Computed values

Mg2TaN3 (C2/m) by DFT-PBEsol => atomic volume 10.3 Å3/atom